Q: What does r2SCAN with semicore states give for an O atom (bonded to 2 Ga and 1 Zn at 1.81 to 2.05 Å) in amorphous InGaZnO4 of low density (5.24 g/cm³) (defect-free, quenched sample 3) (remark: such values missed their lab check; a learned potential made the glass)?
A: The ¹⁷O quadrupolar coupling constant C_Q is 5.49 MHz.